According to DFT-HSE06, Si substitution for Hf at the (101) twin boundary in m-HfO₂ (charge 0e, solute coverage 1/0.82 nm⁻²) (remark: not checked against measurements) has an E_seg at the most stable segregation site, relative to a substitutional site in bulk HfO₂ (negative if bound) of -1.16 eV.